Calculated properties

Crystal & Space group & System & Theory & Remark & Result \\
\hline
L12 Fe$_3$Ge & - & (311) facet, film thickness 5.4 Å & PBEsol & - & surface energy σ 2.33 J m⁻² \\
Ca$_2$HN & R$\bar{3}$m & (11$\bar{2}$0) facet, film thickness 14.1 Å & HSE06 & - & z$_{max}$ − z$_{min}$ of the slab's atomic positions 12.23 Å; separation of the closest pair of atoms 2.255 Å \\
B$_2$CoMo$_2$ & Immm & (100) facet, film thickness 9.4 Å & HSE06 & - & calculated electronic band gap 0.00 eV \\
TiSiO4 & P-421m & (100) surface, 10.9 Å film & HSE06 & - & calculated electronic band gap 3.63 eV \\
Hf$_2$S$_3$ & - & (010) surface slab, thickness ≈ 11 Å, Se substituted for the outermost S & HSE06 & - & DOS within ~0.2 eV of E$_F$ 0.289 states/eV per atom \\
Cu$_3$IrMg$_2$ & R$\bar{3}$m & neutral boron in an interstitial position, 24 atoms per supercell, pure elements as reference & rSCAN & doubtful: it includes the strain energy of another functional's geometry & defect formation energy 0.96 eV \\
Cd$_2$IP$_3$ & C2/c & (010) facet, film thickness 9.3 Å & HSE06 & - & valence band maximum below the vacuum level 4.81 eV \\
CaMg$_3$Sr$_2$ & - & (110) surface slab, ~9 Å thick, indexed on the ordered crystal's axes, outermost Ca replaced by Ba & EV93 & - & DOS within ~0.2 eV of E$_F$ 1.149 states/eV per atom \\
Cd$_2$HgTe$_3$ & Imm2 & (010) facet, film thickness 6.9 Å & optB86b-vdW & - & electron affinity 4.11 eV \\
GaNbO$_4$ & C2/m & sulfur dopant on an oxygen site (site 1 of 4), 1 of 24 replaced & r2SCAN & - & energy of substitution 4.18 eV \\
Br$_6$CaLiMgNa & R3 & - & evGW0@r²SCAN & - & calculated electronic band gap 7.11 eV \\
corundum-type Ti2O3 & R-3c & Ir substituting for Ti, 1 in 16 & r2SCAN & - & DOS within ~0.4 eV of E$_F$ 0.545 states/eV per atom \\
BaCa & P4/nmm & (100) facet, film thickness 14.0 Å & HSE12s & - & DOS within ~0.2 eV of E$_F$ 1.044 states/eV per atom \\
Cu$_2$Te$_3$Ti & P2$_1$/m & 2D form, 2-layer & TASK & - & electron affinity 4.18 eV \\
F$_7$HO$_2$V$_4$ & P1 & - & r2SCAN & - & mean atomic volume 11.5 A^3/atom \\
LaO$_6$Sc$_3$ & R3 & neutral lanthanum vacancy, 40 atoms per supercell, pure elements as reference & HSE06 & - & defect formation energy 13.00 eV \\
CaIn$_2$Pt$_4$Y & P$\bar{6}$m2 & (11$\bar{2}$0) facet, film thickness 4.5 Å & PET-OMat-S (machine-learned potential) & - & surface energy σ 0.94 J m⁻² \\
As$_2$CoLaRh & P4/nmm & gallium dopant on an arsenic site (5-fold site), 12.5% Ga-doped & HSE06 & - & DOS within ~0.4 eV of E$_F$ 0.323 states/eV per atom \\
Cs$_4$O$_4$Ru & I4/m & (001) facet, film thickness 8.8 Å & r2SCAN & not the ground state & net magnetization 0.22 μB per atom \\
Cu$_2$MgSc & Fm$\bar{3}$m & - & r2SCAN & - & DOS within ~0.2 eV of E$_F$ 0.605 states/eV per atom; average Fermi velocity 5.528 10⁵ m/s \\
AsTa & I4$_1$md & beryllium dopant on an arsenic site, 1 of 18 replaced & PET-OMat-S (machine-learned potential) & - & energy of substitution 2.41 eV \\
Ruddlesden–Popper NaO$_4$PrTi & - & - & HSE06 & - & calculated electronic band gap 0.00 eV \\
NiAl5 & P4/mmm & (110) surface, 5.9 Å film & r²SCAN+rVV10 & - & surface energy σ 1.48 J m⁻² \\
CoFe$_6$Pt & I4/mmm & palladium dopant on a platinum site, 1 of 4 replaced & PBEsol & - & unit-cell edge length a 5.753 Å; cell length c 5.719 Å; mean distance between the dopant and its 8 nearest neighbours 2.482 Å; atomic volume change ΔΩ/Ω$_0$ -0.182 % \\
Se$_3$Ta$_2$ & P2$_1$/m & (010) facet, film thickness 5.0 Å & r2SCAN & - & electron affinity 4.17 eV \\
CoNi$_2$Pt & P4/mmm & neutral platinum vacancy, 32 atoms/cell & r2SCAN & - & DOS within ~0.4 eV of E$_F$ 0.963 states/eV per atom; spin polarization P close to the Fermi level -72.04 %; net magnetic moment of the simulation cell (spin only) 32.36 Bohr magnetons; maximum local spin moment 2.180 Bohr magnetons \\
Sc2Fe2CSn2 & C2/m & (010) surface, 6.7 Å film & r2SCAN & - & surface energy σ 1.50 J m⁻² \\
As$_8$Ga$_5$In$_3$ & P1 & neutral arsenic vacancy (site 7 of 8), 32 atoms per supercell, pure elements as reference & r²SCAN+SOC & doubtful: it includes the strain energy of another functional's geometry & defect formation energy 3.62 eV \\
BiInMg$_{14}$ & P$\bar{6}$m2 & neutral helium in an interstitial position, 48 atoms per supercell, pure elements as reference & PET-MAD-S 1.6 (machine-learned potential) & - & defect formation energy 1.88 eV \\
Ta2MoMn & P4/mmm & - & HSEsol & - & DOS within ~0.2 eV of E$_F$ 0.619 states/eV per atom; average Fermi velocity 5.035 10⁵ m/s \\
Sr5Ga5Bi & P-6m2 & - & r2SCAN & - & DOS within ~0.4 eV of E$_F$ 0.274 states/eV per atom \\
K2HgTe2 & C2/m & (110) surface, 14.6 Å film & HSE06 & doubtful: it includes the strain energy of another functional's geometry & surface energy σ 0.18 J m⁻² \\